DFT results

Crystal & Space group & System & Functional & Remark & Surface energy [J/m^2] \\
\hline
(31$\bar{1}$)-oriented Fe2 Ru8 Si3 Sn2 Ti5 surface & #12 & spin-unpolarized & r2SCAN+rVV10 & - & 3.0 \\
(310)-oriented As1 La1 Se4 Sr4 surface & #87 & - & r2SCAN+rVV10 & - & 0.6 \\
ZrW2O8 & P213 & (100) surface & r²SCAN & perhaps lowered by a distortion & 0.6 \\
titanium ruthenium aluminum silicide (Ti$_2$Ru$_4$AlSi) & #123 & (312)-oriented surface & r²SCAN & - & 2.9 \\
tantalum phosphide (Ta$_3$P) & #121 & (001)-oriented surface & r2SCAN+rVV10 & - & 2.8 \\
NbMnCo3Si & R3m & (21-31) surface & r²SCAN & - & 2.6 \\
(100)-oriented S3 Se1 Si1 Th1 surface & #5 & - & r²SCAN & - & 0.3 \\
(001)-oriented As3 Cs2 Li3 Se1 W1 surface & #7 & - & r²SCAN & may be polar & 0.7 \\
potassium lead molybdenum sulfide (KPb$_{14}$MoS$_{16}$) & #139 & (001)-oriented surface & r2SCAN+rVV10 & - & 0.4 \\
zinc indium niobium nitride (Zn$_2$InNbN$_4$) & #6 & (101)-oriented surface & r2SCAN+rVV10 & may be polar & 1.4 \\
BeGa2Si2O8 & I41/acd & (110) surface & r²SCAN & - & 1.4 \\
indium aluminum phosphide (InAlP$_2$) & #26 & (010)-oriented surface & r2SCAN+rVV10 & - & 0.8 \\
CuP15 & P-1 & (01-1) surface & r²SCAN & - & 0.1 \\
cobalt telluride (CoTe$_3$) & #162 & (3$\bar{1}$$\bar{2}$1)-oriented surface, spin-unpolarized & r2SCAN+rVV10 & - & 0.6 \\
rubidium lead molybdenum sulfide (RbPb$_{12}$MoS$_{14}$) & #148 & (10$\bar{1}$1)-oriented surface & r2SCAN+rVV10 & - & 0.4 \\
(10$\bar{2}$)-oriented As1 B1 Mg1 O5 surface & #14 & - & r²SCAN & - & 1.0 \\
ZnIn10Al8SiP20 & P1 & (100) surface & r2SCAN+rVV10 & may be polar & 1.2 \\
(001)-oriented stannite Cu$_2$ZnSiTe$_4$ surface & - & - & r²SCAN & - & 0.4 \\
Be2GeTe4 & P-42c & (110) surface & r2SCAN+rVV10 & - & 0.6 \\
actinium telluride (AcTe) & #225 & (100)-oriented surface & r2SCAN+rVV10 & - & 0.5 \\
Zn5Ni24VO30 & C2/m & (100) surface & r2SCAN+U & - & 1.7 \\
Fe-Al compound Fe$_3$Al$_4$ & #12 & (100)-oriented surface & r²SCAN & - & 1.9 \\
(001)-oriented Ac1 Ba1 N1 O3 Si1 surface & #62 & - & r²SCAN & - & 1.0 \\
bismuth scandium sulfide (BiScS$_3$) & #161 & (0001)-oriented surface & r²SCAN & - & 0.6 \\